First-principles data

bare monoclinic HfO2(001) substrate, ordered monolayer of the carboxylic acid C7HF5O2 (R-COOH → RCOO* + H*, R = pentafluorophenyl, H* on a surface anion), 2.53 molecules per nm², 2 per cell by rev-vdW-DF2 (remark: this kind of calculation missed its lab check; includes a rearrangement of the surface) => molecular layer thickness, taken as the vertical distance from the uncoated surface's top atom to the layer's top atom, H not counted 6.2 Å
N vacancy with added H near the interface of SiO2 on the polar faces of GaN, 5.9 Å into the GaN from interface 2, the N face, (000-1), of GaN against SiO2 by hybrid DFT (HSE06) (remark: one site in one model; an unsure charge correction; the passivant doesn't stay bonded at the defect; its depth differs with its charge; not checked against measurements) => H binding energy at fixed charge state q = +3 (free-atom reference, positive = bound) 2.49 eV, energy cost of removing the bound H as a free atom with the Fermi energy at the valence band edge Ev of GaN 3.24 eV
amorphous In-Ga-Zn oxide (In:Ga:Zn = 1:3:2), O atom (bonded to 2 Ga and 1 Zn; 3.60 Å from the defect) at an O vacancy (charge +2; the missing O was bonded to 2 Ga; nearest metals Ga at 1.6 Å, Ga at 2.7 Å, Zn at 2.8 Å, Ga at 3.1 Å and In at 3.5 Å) by DFT (r2SCAN) (remark: not checked against measurements; a learned potential made the glass; includes a lasting rearrangement of the glass; without the cell's charged background, about 0.2 eV higher per unit of positive charge; with the core hole its sign may differ) => O 1s XPS binding energy shift (initial-state approximation) referenced to the mean of all O sites in the defect-free film 0.28 eV, defect-induced initial-state shift in the O 1s binding energy of the same atom 0.29 eV
Cu at the Σ3 (112)[1-10] symmetric tilt grain boundary in bcc Ta, one solute atom per 0.80 nm² by DFT (r2SCAN) (remark: only its sign was checked against measurements; the host has moments that may be an artifact) => ΔW_sep per solute atom (Rice-Wang), solute at the most stable site of either fracture surface, negative for embrittlement -1.32 eV, change in work of separation per unit area (solute at its most stable site on either fracture surface) -0.26 J/m²
Cu(111) (clean surface), C atom (bonded to 2 H, N and C; one of 4 alike) of intact adsorbed SiH2(NEt2)2, coverage 0.67 per nm² by PBEsol ΔSCF on r2SCAN+rVV10 geometries (remark: not checked against measurements) => core-level C 1s binding-energy shift (relative to C bonded to 2 H, N and C in gaseous SiH2(NEt2)2, after adding the adsorbate-free surface's work function) -0.41 eV
cubic CdTe (space group No. 216), in compression along [111], other stresses relaxed by DFT (r2SCAN) => separation of the cadmium–tellurium neighbours most extended by the load at 22% applied compressive strain 2.856 Å, separation of the cadmium–tellurium neighbours most extended by the load at 24% applied compressive strain 2.867 Å
reaction Rh(EtCp)(cod)* → Rh(cod)* + (EtCp)* on Rh(211) precovered with 7.9 NH per nm², 1.78 nm² cell, cod: 1,5-cyclooctadiene by optB88-vdW//rev-vdW-DF2 (remark: the same calculation in rev-vdW-DF2 missed its lab check on clean surfaces' barriers; only an estimate, as no saddle converged) => transition-state energy relative to the adsorbed reactant 1.08 eV
gas-phase reaction CuI + SiCl3 → Cu + SiCl3I by ωB97X-D3(BJ) => ΔrS(298 K, 1 bar) -46.9 J/(mol K), ZPE correction to ΔH_rxn 2.5 kJ/mol
reactant complex of the gas-phase oxidative addition Ir(C2H4)(acac) + HI → IrH(C2H4)(acac)I, singlet; acac: acetylacetonate by PW6B95-D3(BJ)//ωB97X-D3(BJ) (remark: not checked against measurements) => H − H(separated reactants) at 298 K -112.0 kJ/mol
OH⁻ attack on the Si-O bond of Si(OH)3-OH in water, 1 further explicit water, etchant at 1 mol/L, associative path by ωB97M-V/SMD//B3LYP-D4 (remark: this method missed its lab check; with so few waters the separated reactants lie too high, so the etchant seems too reactive) => ΔEel(separated reactants → reactant complex) -83.4 kJ/mol, electronic energy of the first transition structure (Si–O formation accompanied by H transfer) measured from the reactants at infinite separation -37.6 kJ/mol, electronic energy ΔE of the addition intermediate referenced to the free reactants -76.3 kJ/mol, electronic energy of the second transition state (Si–O bond breaking with hydrogen transfer) with respect to the isolated reactants -37.8 kJ/mol, electronic energy of the post-reactive complex measured from the reactants at infinite separation -83.3 kJ/mol
bixbyite In2O3 exposing an adsorbate-free (111) plane, O atom (bonded to Mo, and to In of the surface) of intact adsorbed MoO2Cl2, coverage 0.56 per nm² by r2SCAN ΔSCF on r2SCAN+rVV10 geometries (remark: not checked against measurements; at best metastable, as a reacted form is lower) => initial-state contribution to the oxygen 1s chemical shift from oxygen bonded to molybdenum in MoO2Cl2 vapour -0.42 eV
one Ca atom on a perfect, vacancy-free 1T-ZrS2 ML sheet (freestanding) by HSE06+rVV10 on r2SCAN+rVV10 geometries (remark: the same calculation in r2SCAN+rVV10 missed its lab check; may not be converged) => transition-state energy relative to the isolated atom, for passage through the sheet 1.10 eV
amorphous phase of In-Ga-Zn-O with 4:1:1 cation stoichiometry, O atom (bonded to 4 In; 2.55 Å from the defect) at interstitial H (charge -1; as a hydroxyl; nearest metals In at 2.4 Å, Ga at 2.5 Å, In at 2.5 Å, In at 2.6 Å and Zn at 2.7 Å) by DFT (r2SCAN) (remark: such values missed their lab check; a learned potential made the glass; it may ionize in a larger cell; metals trap two of the electrons, and in HSE06 such forms are almost never as stable as charge +1; includes a lasting rearrangement of the glass) => ¹⁷O quadrupolar coupling constant C_Q 2.95 MHz, asymmetry parameter of the nuclear quadrupole interaction 0.65
diamond-cubic Ge (space group No. 227), defect pair of nitrogen on a lattice site and carbon on a lattice site, at the measured lattice, charge 0, C3v symmetry by hybrid DFT (HSE06) (remark: the cell may be too small) => mean C–Ge distance over 3 neighbors of the defect C atom in a 64-site cell with one k-point 1.989 Å, mean N–Ge distance over 3 neighbors of the defect N atom in a 64-site cell with one k-point 1.945 Å
3C-GaP, substitutional silver on the gallium site by DFT (r2SCAN) => shortest Ag–P separation, defect charge 0 2.41 Å, distance of the Ag atom from the lattice site, charge 0 0.05 Å, shortest Ag–P separation, defect charge -1 2.40 Å, distance of the Ag atom from the lattice site, charge -1 0.03 Å, shortest Ag–P separation, defect charge -2 2.39 Å, distance of the Ag atom from the lattice site, charge -2 0.03 Å
cubic BeSe (space group No. 216), (111) cleavage, cut between atomic planes 2.24 Å apart, with Be outermost on one side and Se on the other by HSE06 on r2SCAN geometries (remark: not checked against measurements; may depend on the slab's thickness) => relaxed work of separation W_sep in the 1×1 surface cell (both surfaces combined) 3.61 J/m²